Simulation summary

HSE06 on r²SCAN geometries run on amorphous InGaZnO4 of low density (5.24 g/cm³), In atom (bonded to 6 O at 2.08 to 2.54 Å), defect-free, quenched sample 5 (remark: such values missed their lab check, which had only other elements; a learned potential made the glass) finished: C_Q(¹¹⁵In) = 167 MHz